Computed values

When PdCu5Au6 (space group P4/mmm) is calculated with DFT-r2SCAN, the bulk modulus B_0 is 158 GPa. We ran DFT-r2SCAN on Ni2 Si1 Zn3(100) (space group Fd-3m, No. 227) (remark: on the Ni2Zn side of (100), O next to Ni and Zn, H to Ni) and found that its r2SCAN H2O(g) dissociative chemisorption barrier is 0.30 eV, its r²SCAN barrier height ΔE‡ for dissociating adsorbed H2O is 0.85 eV and its E_TS for H2O dissociation in r2SCAN is 0.3 eV. When La4 Li1 Ni1 (space group F-43m, No. 216) is calculated with DFT-r2SCAN, the average volume per atom is 30 Å³ per atom. We ran QSGW on Mg2Zn3TeS4 (space group R3m) and found that its computed energy band gap is 2.5 eV. When BaAuC6 (space group R-3m) is calculated with r2SCAN+rVV10, the equilibrium crystal shape (ECS) elongation is 1, the flatness of the Wulff construction is 9.65, the Wulff area fraction of the main facet family is 83 %, the average surface energy of the equilibrium crystal shape is 0.57 J/m² and the equilibrium morphology sphericity is 0.45. We ran DFT-r2SCAN on Ga1 Ni3 Sb1(10-10) (space group P-6m2, No. 187) (no spin) and found that its surface energy σ is 1.7 J/m². We ran DFT-PBEsol on Sc2S3 (space group P-1) and found that its formation enthalpy is -1.9 eV atom⁻¹. In the lab, Sc2S3 (Fddd) shows a formation enthalpy of -1171.5 kJ/mol (298 K). We ran r2SCAN+rVV10 on Al6 Cu10 Te16 Ti1 (space group I-43m, No. 217) and found that its density is 5.57 g/cc, its ΔE vs. competing phases is 2 meV atom⁻¹ and its cohesion energy is 3.66 eV atom⁻¹.